Simulation summary

compound; symmetry; system; theory; remark; calculated band gap [eV]; measured
Y3P2Bi; P-3m1; at p = 2 GPa; WC; -; 0.00; -
Ga2S2Se; R-3m; -; rev-vdW-DF2; -; 0.00; -
chalcopyrite AgGaS2; I-42d; -; HSEsol; -; 2.13; band gap 2.7 eV (chalcopyrite, 298 K)
SrBi2SnO6; R3; -2.4% biaxial strain in the (10-10) plane, other dimensions held; HSE06; doubtful: the cells may differ in a second way, such as a distortion that only some of them made, so their differences needn't come from the stated change; 4.08; -
BaPdBiO6; P312; -; mTASK; -; 0.00; -
Sc6S2OSe6; Imm2; -; HSE06; -; 3.35; -
Be2Si2P3As; Fmm2; P1 ordering, 67% unlike pairs; MN15; -; 2.99; -
RuCo4Al5; Cmmm; (001) plane strained biaxially by -0.8%; r2SCAN; -; 0.00; -
HfMnCoPt; Pmmm; -; r2SCAN; doubtful: it relaxed to a cell whose proportions differ from the given one's by over 8%; 0.00; -
half-Heusler TiPtGe; F-43m; -0.75% uniaxial strain along [110]; TASK; -; 1.14; -
chalcopyrite CuGaS2; I-42d; +0.75% uniaxial strain along [100]; evGW@r²SCAN; -; 2.08; unstrained CuGaS2 (I-42d): band gap 2.33 eV
CrAl2S4; P-1; -; PBEsol; -; 0.00; -